- wurtzite GaN in P63mc, Be on Ga's site, net spin 1 μB at charge 0 and 0 μB at charge -1: DFT (r2SCAN) (remark: one charge would lose its carrier to a band; this level is far from its measurements; from an extrapolated curve; such values missed their lab check) structural relaxation energy of the q = 0 state from the atomic positions of the q = -1 state 0.46 eV, HR factor, q = 0, starting at the q = -1 geometry 16
- gaseous ReMe3, name: trimethylrhenium: PBE0-D3(BJ)//ωB97X-D3(BJ) (remark: the singlet is spin-contaminated, so the true gap is probably about twice this) singlet–triplet electronic energy gap (ES − ET) 0.37 eV
- zinc-blende AlAs, fluorine dopant on an arsenic site, defect charge +2, F relaxes away from the ideal site: DFT-PBEsol smallest eigenvalue of the on-site force-constant matrix of F 2.4 eV/Å², F self-force constant in the principal direction of intermediate stiffness 3.4 eV/Å², F self-force constant along the stiffest principal axis 6.4 eV/Å²
- the gas-phase dissociative electron attachment e⁻ + WF3(OH) → WF2(OH)⁻ + F: ωB97M-V//ωB97X-D3(BJ) (remark: not checked against measurements) thermochemical onset at 0 K 4.48 eV
- amorphous InGaZnO4 with a surface OH density of 6.9 nm⁻², O atom (in H3OSi; bonded to H and Si; accepting an H bond from O, donating an H bond to O) of the adsorbed product of the step O-SiH3* + H2O → O-SiH2(OH)* + H2 (earlier: SiH3(NiPr2) binds at O-H and loses NiPr2 as HNiPr2), coverage 0.86 × 10¹⁴ cm⁻²: HSE06 ΔSCF on r2SCAN+rVV10 geometries (remark: not checked against measurements; one small patch, and a learned potential made the glass; the surface is metastable, as it has a lower form; the product may have lower forms) O 1s binding energy shift relative to O bonded to 2 H in gas-phase H2O -3.36 eV
- gas-phase electron-impact dissociative ionization TiOBr2 + e⁻ → Br⁺ + TiOBr + 2e⁻: CCSD(T)//ωB97X-D3(BJ) (remark: not checked against measurements; some of this molecule's thresholds have a large triples correction) thermochemical onset at 0 K 15.73 eV
- Si(100)-(2×1), with one Cl on each dimer atom, then modified (Cl replaced by F: 6.8 per nm²), recoil ejection of SiF from the surface, kick along the outward normal to the group SiF as a whole, which has 3 Si-Si bonds to the surface and whose Si lies 1.51 Å below the highest atom, 1.18 nm² cell at 0 K, one trajectory after a recoil of 8.553 eV: r2SCAN molecular dynamics spin magnetic moment within the atom-centered spheres of the SiF at 8.97 fs into the trajectory 0.00 μ_B, spin magnetic moment within the atom-centered spheres of the SiF at 18.76 fs into the trajectory 0.00 μ_B, spin magnetic moment within the atom-centered spheres of the SiF at 30.52 fs into the trajectory 0.17 μ_B, spin magnetic moment within the atom-centered spheres of the SiF at 45.05 fs into the trajectory 0.13 μ_B, spin magnetic moment within the atom-centered spheres of the SiF at 60.56 fs into the trajectory 0.00 μ_B, spin magnetic moment within the atom-centered spheres of the SiF at 79.95 fs into the trajectory 0.00 μ_B
- O interstitial at the asymmetric Σ75 (3 -4 0)/(2 -11 10) grain boundary in bcc W (52.2°), site no. 1 of 117 in order of increasing energy from a machine-learning potential, 0.66 solutes per nm²: r2SCAN + Landauer transport (remark: this method missed its lab check on pure metals' clean boundaries) impurity-induced excess boundary resistance (resistance × area) -0.006 fΩ m², RA 1.62 fΩ m², mean electron reflectance with the (3 -4 0) grain as the incident side 56.7 %, mean electron reflectance with the (2 -11 10) grain as the incident side 57.1 %, ballistic Landauer conductance per unit area 0.3514 ×10¹⁵ S/m²
- AlMe2(OiPr) adsorbed on amorphous Si3N4 with 4.3 NH2 and 4.3 NH per nm², associative (non-dissociative) adsorption at 0.86 nm⁻²: rev-vdW-DF2//r2SCAN+rVV10 (remark: not checked against measurements; one small patch, and a learned potential made the glass; counts from the monomer, though the vapour can be largely dimers; the surface is metastable, as it has a lower form) electronic adsorption energy ΔE_ads, exothermic negative -1.76 eV
- aqueous cleavage of the Al-N bond of Al(OH)2(H2O)-NHAl(OH)2(H2O) (a cluster model of AlN) by NH2OH (by its O), explicit solvation by 3 further H2O, 1 mol dm⁻³ etchant, mechanism in which the metal first coordinates the new ligand: ωB97M-V/SMD//B3LYP-D4 (remark: this method missed its lab check; includes the metal's uptake of water; the metal may hold too few waters; forms with a further bridge, which can be much lower, were left out) free energy of the pre-reaction complex with respect to the isolated reactants at 25 °C -16.2 kJ/mol, Gibbs free energy of the first transition state (Al-O bond formation and H transfer) relative to the separated reactants at 25 °C 26.3 kJ/mol, Gibbs free energy change from the separated reactants to the bond-intact intermediate bearing a new non-water ligand on the metal center at 25 °C -9.9 kJ/mol, Gibbs free energy of TS2 (Al–N bond cleavage) relative to the separated reactants at 25 °C 39.4 kJ/mol, relative Gibbs energy of the post-reaction complex (25 °C, separated reactants as zero) -51.8 kJ/mol
- clean molybdenum (110) surface, HCOOH adsorbed, 1.12 nm² of surface per supercell: transition-state theory on optB88-vdW//r2SCAN+rVV10 (remark: not checked against measurements) molecular desorption activation energy from the local Arrhenius slope at 250 °C 1.67 eV, 150 °C rate constant for desorption as the intact molecule, as log10(k/s⁻¹) -1.8, 250 °C rate constant for desorption as the intact molecule, as log10(k/s⁻¹) 2.1, 350 °C rate constant for desorption as the intact molecule, as log10(k/s⁻¹) 4.6, 450 °C rate constant for desorption as the intact molecule, as log10(k/s⁻¹) 6.4
- initially bare rutile TiO2(110), after adsorbing 3.5 HF per nm², reaction HF(g) → HF(surface, split or whole), 1.15 nm² cell: rev-vdW-DF2//r2SCAN+rVV10 (remark: not checked against measurements; a rebuilt layer, which a real surface needn't reach; sensitive to the slab's thickness) cumulative average reaction energy up to this coverage, starting from zero -1.41 eV, avg. reaction energy, initial coverage 2.6 nm⁻², final coverage as stated -1.34 eV
- TS2 for cleavage of the Ga–P bond of the GaP model cluster Ga(OH)2(H2O)-PH2 by HF in water, 1 further explicit water, etchant at 1 mol/L, a path on which the metal first binds the new group; at this point: 3 H transfers: ωB97M-V/SMD//B3LYP-D4 Ga-P Wiberg bond order (bond to the leaving group) 0.77, central Ga atomic charge (IAO) 1.21 e, q_IAO(leaving P) -0.01 e
- gas-phase dissociative electron attachment e⁻ + AlHMe2 → AlHMe⁻ + CH3: r2SCAN-D4//ωB97X-D3(BJ) (remark: not checked against measurements) thermochemical onset at 0 K 2.47 eV
- Ru in P63/mmc, N migration by the interstitial mechanism: PBEsol on rescaled r2SCAN geometries (remark: the same calculation in r2SCAN missed its lab check on diffusivities) activation energy for migration along [001] neglecting zero-point energy 1.08 eV, Em along [001] (incl. r2SCAN ZPE) 1.09 eV
- tetragonal (P42/nmc) Hf0.25Zr0.75O2 with Gd on 12.5% of the cation sites and compensating vacancies on 3.12% of the O sites, stress-free, one quasi-random Zr21Hf7Gd4O62 cell: hybrid DFT (HSE06) (remark: the same calculation in r2SCAN+rVV10 missed its lab check; the tetragonal cell is distorted, and is tetragonal only on average) ⟨ε^S⟩, static relative permittivity 36.1, lowest principal static κ at fixed strain 27.8, ε2^S (static, ε1^S ≤ ε2^S ≤ ε3^S, principal values) 35.1, highest principal component of the static clamped-strain permittivity 45.3
- clean TiN(100), tricarbonyl(trimethylenemethane)ruthenium adsorbed on a full inhibitor layer of pyridine (bound by pyridine → C5H4N* + ½ H2; 4.5 per nm²), 1.78 nm² periodic slab, gas held at 10 Pa: transition-state theory on optB88-vdW//r2SCAN+rVV10 (remark: not checked against measurements; its electronic state is in doubt; with estimated vibrations) base-10 logarithm of the equilibrium fractional coverage of the intact adsorbate at 250 °C, without reactions -9.3
- wurtzite CoO(0001) with 5.7 bridging OH per nm² (a model of cobalt's native oxide), reaction [C5H7O2]* + Ru(tmm)(CO)3 → [C5H7O2]Ru(tmm)(CO)2* + CO (Ru(tmm)(CO)3 = tricarbonyl(trimethylenemethane)ruthenium) at a full inhibitor layer of acetylacetone (enol) (bound by Hacac + OH* → C5H7O2* + H2O; 2.8 per nm²), 1.40 nm² cell, gas at 10 Pa: transition-state theory on optB88-vdW//r2SCAN+rVV10 (remark: not checked against measurements; from a constrained structure, not a true saddle; other bonds change too; this method nearly closes the oxide's gap; with estimated vibrations) common logarithm of the forward reaction rate coefficient (per second, from the adsorbed state) at 250 °C -31.2
- MgO(100) from a bare start, with 8.5 O per nm² substituted, each by 2 F, removal of one surface atom as MgF2(g), periodic surface cell, 1.41 nm² in area: r2SCAN+rVV10 (remark: not checked against measurements; a rebuilt layer, which a real surface needn't reach; an upper bound) removal energy at the easiest site found, with any ligands taken from the surface 4.95 eV
- formation of N(CH3)2* and H* from HN(CH3)2* on the Mo/N-terminated β-Mo2N(001) slab: r2SCAN+rVV10//rev-vdW-DF2 (remark: not checked against measurements) ΔEr (each adsorbed species calculated separately) -0.07 eV
- amorphous gallium-zinc oxide (1:2 Ga:Zn), O atom (neighbours Ga at 1.95 Å (which has 4 O), Ga at 1.95 Å (4 O), Ga at 1.97 Å (3 O), Zn at 2.20 Å (4 O); 2.59 Å from the defect) at an O vacancy (charge 0; the missing O was bonded to 2 Ga and 2 Zn; nearest metals Ga at 1.6 Å, Ga at 1.7 Å, Zn at 2.6 Å, Zn at 2.8 Å and Zn at 3.3 Å): r2SCAN ΔSCF (remark: not checked against measurements; a learned potential made the glass; includes a lasting rearrangement of the glass) oxygen 1s core-level binding energy minus its mean value in the film without defects 1.09 eV
- bare Co(0001), ordered monolayer of the sulfonic acid C4H10O3S (R-SO3H → RSO3* + ½ H2, R = butyl), 4.76 molecules per nm², 1 per cell: rev-vdW-DF2 (remark: not checked against measurements) energy of reaction per attached molecule starting from the unfunctionalised substrate and the gas (negative if downhill) -1.58 eV, grafting energy per unit area from the vapour onto the ungrafted surface (negative = favourable) -7.5 eV/nm², work function of the surface without the monolayer 5.23 eV
- α-quartz SiO2, potassium interstitial, spin-polarized, total moment 0 μB at charge state +1 and 1 μB at charge state 0: DFT (r2SCAN) (remark: one charge is never the lowest (negative U); such energies were too low in their lab check) vertical electron photoionization energy of the defect in charge state 0 3.40 eV, classical (Franck-Condon) emission energy for radiative hole capture at charge 0 3.20 eV
- α-Al2O3 (surface orientation (0001), no adsorbates), ordered monolayer of the thiol C12H26S (R-SH → RS* + H*, R = dodecyl, H* on a surface anion), coverage 5.11 molecules nm⁻², 1 per surface cell: BEEF-vdW on rev-vdW-DF2 geometries (remark: not checked against measurements) energy of reaction per attached molecule starting from the unfunctionalised substrate and the gas (negative if downhill) -1.78 eV